isolated P⁰–Bi⁰ atom pair, lowest electronic state found, interaction energy divided by the bare nuclear Coulomb repulsion by scalar-relativistic r²SCAN (remark: not checked against measurements; lacks spin-orbit coupling, which matters here) -> screening function at r = 1.6 Å 0.000954, screening function at r = 1.8 Å 0.000190, screening function at r = 2 Å -0.000203, screening function at r = 2.2 Å -0.000364
non-crystalline Si$_3$N$_4$ with 4.3 surface NH$_2$ and 4.3 surface NH per square nanometer, reaction N-H* + Ru(EtCp)2 → N-Ru(EtCp)* + EtCpH (Ru(EtCp)2 = bis(ethylcyclopentadienyl)ruthenium) at a full inhibitor layer of butanal (bound by butanal → C4H8O*; 0.9 per nm²), cell footprint 1.16 nm² by optB88-vdW//r²SCAN+rVV10 (remark: not checked against measurements; its edge-sharing tetrahedra may be unusually reactive; one patch of a glass that a learned potential made; the slab has a lower form) -> E$_{TS}$ − E(separated reactants) 1.11 eV, E$_{TS}$ − E$_{IS}$, with the adsorbed state as initial state (IS) 2.40 eV, inhibitor-induced shift in transition-state energy (inhibited minus uninhibited surface, each at its best site) -0.18 eV, energy of the adsorbed products relative to the separated reactants 0.19 eV, overall energy change of reaction from isolated reactants to isolated products 1.51 eV
Ru(0001)-(2×2) with 0.25 ML of O in hcp sites, C atom (bonded to 3 H and Si; C-Si 1.86 Å; one of 4 alike) of intact adsorbed SiMe3(NHSiMe3), adsorbate coverage of 0.99 per nm² by r²SCAN ΔSCF on r²SCAN+rVV10 geometries (remark: not checked against measurements; the hole is probably overscreened in this small cell) -> core-level C 1s binding-energy shift (relative to C bonded to 3 H and Si in gaseous SiMe3(NHSiMe3), after adding the adsorbate-free surface's work function) -0.20 eV, final-state (screening) part of the C 1s shift (relative to C bonded to 3 H and Si in gaseous SiMe3(NHSiMe3), after adding the adsorbate-free surface's work function) -1.26 eV
an O vacancy with added F near the interface of orthorhombic Hf0.5Zr0.5O2(100) on amorphous SiO2, 0.7 Å into the orthorhombic Hf0.5Zr0.5O2 from interface 1 by HISS (remark: one site in one model; not checked against measurements) -> passivation reaction energy (negative if exothermic) exchanging atoms with F2 molecules (Fermi level at mid-gap of orthorhombic Hf0.5Zr0.5O2) -4.56 eV, passivation reaction energy (negative if exothermic) from HF, releasing 1/2 H2 (Fermi level at mid-gap of orthorhombic Hf0.5Zr0.5O2) -1.52 eV
gas-phase dissociative ionization e⁻ + MgCl(SMe) → Mg(SMe) + Cl⁺ + 2 e⁻ by CCSD(T)//ωB97X-D3(BJ) (remark: not checked against measurements) -> thermochemical threshold E$_{th}$(0 K) 17.68 eV
α-Al2O3 in R-3c, interstitial Al, charge 0, spin 1/2, about C3 symmetry, nucleus: O with 4 Al at 1.81 to 2.02 Å, 1.81 Å from the atom with the most spin, mean of 3 alike by DD-PBE0 on HSE06 geometries (remark: the state is in doubt) -> ¹⁷O Fermi contact term -79.7 MHz, oxygen-17 anisotropic hyperfine constant b, defined by A∥ = a + 2b -8.01 MHz, atomic spin population (Voronoi partitioning) 0.060 electrons
a-SiBCN (8 at.% H, Si$_{28}$B$_{24}$N$_{54}$C$_8$H$_{10}$ supercell), reaction B-C + NH3 → B-NH2 + H-C of one molecule with one B-C bond, at one representative 1.57 Å B–C bond, attacked B coordinated by 2 N and 1 C, leaving C by 2 B and 2 Si at 108°, 113° and 114° to that bond by r²SCAN+rVV10 (remark: not checked against measurements; the glass is a bond-switching model; this glass's gap and easiest reactions may be those of defects) -> energy of the unreacted molecule adjacent to the bond vs. the isolated molecule and guest-free glass -0.33 eV
a-SiO$_2$ with a surface OH coverage of 4.1 per nm², tetraisopropoxohafnium adsorbed on a full inhibitor layer of (dimethylamino)trimethylsilane (bound by SiMe3(NMe2) + H* → SiC3H9* + C2H7N; 2.8 per nm²), cell footprint 1.45 nm² by transition-state theory on ωB97M-V//r²SCAN+rVV10 (remark: not checked against measurements; one patch of a glass that a learned potential made; the slab has a lower form; with estimated vibrations) -> Arrhenius activation energy of molecular desorption at 250 °C 0.83 eV, common logarithm of k$_{des}$ in s⁻¹ for the molecularly adsorbed species leaving intact at 150 °C 10.0, common logarithm of k$_{des}$ in s⁻¹ for the molecularly adsorbed species leaving intact at 250 °C 11.9
gaseous BrO2, name: bromine dioxide by ωB97M-V//ωB97X-D3(BJ) -> change in anion energy upon geometry optimization from the neutral structure -0.26 eV
Si(110) covered by a monolayer of hydrogen (one atom bound to each uppermost Si), reaction PCl3 → PCl2* + Cl* (opening one of the surface's Si-Si bonds), cell footprint 1.25 nm² by optB88-vdW//r²SCAN+rVV10 (remark: r2SCAN+rVV10 missed its lab check on barriers) -> E$_{TS}$ − E$_{IS}$, with the adsorbed state as initial state (IS) 2.05 eV, E$_{TS}$ − E(separated reactants) 1.65 eV
interstitial H in a TiN(001)/a-SiO$_2$/TiN(001) stack with an excess of 1.7 O per nm², separation of 2.0 Å from the electrode's top atomic plane facing interface 1, areal concentration 8.6×10¹³ cm⁻² by PBEsol (remark: one site in one model; only its sign was checked against measurements) -> shift of the metal/oxide barrier for electrons (positive toward higher effective work function) 0.24 eV
Si–N bond cleavage in Si(OH)$_3$-NHCH$_3$ (a cluster model of SiCN) by HF together with H$_3$O⁺ in aqueous solution, 3 extra explicit H2O, [preassociated etchant] = 1 M, associative mechanism by PBE0-D3(BJ)/SMD//B3LYP-D4 (remark: this method missed its lab check; ωB97M-V's Si-N barriers are far below those from measured etch rates) -> Gibbs free energy barrier at 25 °C (largest rise from the reactants or any preceding minimum) 38.5 kJ/mol, per-bond log10 TST rate (rate in s⁻¹) for 1 M preassociated etchant at T = 25 °C 6.0
gas-phase dissociative ionization e⁻ + B(OiPr) → B⁺ + OiPr + 2 e⁻ by r²SCAN-D4//ωB97X-D3(BJ) (remark: not checked against measurements) -> thermochemical threshold E$_{th}$(0 K) 14.90 eV
the aqueous cleavage of the Si-N bond of Si(NH2)2F-N(SiH3)2 (a cluster model of silicon nitride) by water (helped by H3PO4), 3 further explicit waters, etchant at 1 mol/L, associative path by r²SCAN-D4/SMD//B3LYP-D4 (remark: this method missed its lab check; in ωB97M-V/SMD it lies below a neighboring minimum, so is no barrier from that side) -> ΔG(separated reactants → TS2) at 25 °C (H transfer) -9.1 kJ/mol, Gibbs energy of the hydrogen-transfer transition state TS5 referenced to infinitely separated reactants at 25 °C -62.9 kJ/mol
electron-induced dipolar dissociation of gaseous LaCl$_3$(OH$_2$) into Cl⁻ and LaCl$_2$(OH$_2$)⁺ by r²SCAN-D4//ωB97X-D3(BJ) (remark: not checked against measurements) -> thermochemical threshold E$_{th}$(0 K) 7.19 eV
melt-quenched amorphous InGaZnO$_4$ (quench rate 3 K/ps), O atom (bonded to 1 In and 3 Ga; 2.48 Å from the defect) at interstitial H (charge -1; as a hydroxyl; nearest metals Zn at 2.5 Å, Ga at 2.7 Å, Ga at 2.8 Å, Zn at 2.8 Å and In at 2.9 Å) by HSE06 on r²SCAN geometries (remark: such values missed their lab check; a learned potential made the glass; metals trap two of the electrons, and in HSE06 such forms are almost never as stable as charge +1) -> C_Q (e²qQ/h) of ¹⁷O -3.14 MHz